Simulation summary

1. VTi$_{3}$N$_{4}$ (Cmmm, #65), (110) surface plane, terminated by a half layer of Ti over 2 N: r2SCAN moment within spheres of topmost atoms (V) 1.22 μB
2. AlCuV$_{2}$ (P2$_{1}$/m, #11), (001) surface plane, terminated by CuAl over 2 V: r2SCAN tensile surface stress averaged over directions 2.6 N/m
3. 4H-SiC (P63mc), B on C's site next to Mg on Si's site: HSE06 (remark: B_C–Mg_Si can rearrange into a lower defect; shallow levels aren't counted) lowest stable charge -3 e
4. C15 Al$_{2}$U, (100) surface plane, terminated by a half layer of Al over U: r2SCAN moment within spheres of topmost atoms (U) 2.71 μB
5. monoclinic ZrO$_{2}$ (P2$_{1}$/c, #14), interstitial O ($\mathrm{O_{i}}$): DD-RSH-CAM transition level above valence band (+2/+1) 1.64 eV, transition level below conduction band (+2/+1) 4.63 eV, transition level above valence band (+1/0) 1.69 eV, transition level below conduction band (+1/0) 4.59 eV, transition level above valence band (0/-2) 3.23 eV, transition level below conduction band (0/-2) 3.05 eV
6. SnGe4O9 (C2), (100) surface, ending in O over Ge (out of GeO), O (out of GeO) and O, from the bulk band edges: HSE06 ionization energy 8.1 eV
7. zircon-type HfSiO$_{4}$, complex formed by a substitutional N impurity at the O site and an O monovacancy ($\mathrm{N_{O}}$–$\mathrm{V_{O}}$): r2SCAN transition level above valence band (+3/+2) -0.10 eV, transition level above valence band (+2/+1) 1.14 eV, transition level above valence band (+1/-1) 2.87 eV, transition level above valence band (-1/-3) 5.87 eV
8. InN$_{3}$O$_{9}$ (Cc, #9), neutral O monovacancy ($\mathrm{V_{O}}$), site 4a at 0.52 0.47 0.71, O-rich: r2SCAN defect formation energy 0.9 eV
9. Al$_{2}$K$_{3}$As$_{3}$ (P2$_{1}$/m, #11), K monovacancy ($\mathrm{V_{K}}$), site 2e at 0.36 0.25 0.93: HSE06 (remark: further charges may be stable) transition level above valence band (0/-1) 0.12 eV, transition level below conduction band (0/-1) 1.97 eV
10. Be$_{2}$Te$_{7}$Cl$_{6}$ (Pnnm, #58), substitutional S impurity at the Cl site ($\mathrm{S_{Cl}}$), site 8h at 0.14 0.15 0.15: r²SCAN+rVV10 with HSE06 band edges unpaired electrons (charge +1) 0.00, unpaired electrons (charge 0) 1, unpaired electrons (charge -1) 0.00
11. Mg2Al2Se5 (P-3m1), Mn on Mg's site: r²SCAN+rVV10 with HSE06 band edges transition level above valence band (+2/+1) 0.21 eV, transition level below conduction band (+2/+1) 1.92 eV, transition level above valence band (+1/0) 0.56 eV, transition level below conduction band (+1/0) 1.57 eV
12. MnRb$_{2}$S$_{2}$ (Ibam, #72), neutral S monovacancy ($\mathrm{V_{S}}$), S-rich: r²SCAN+rVV10 defect formation energy 4.5 eV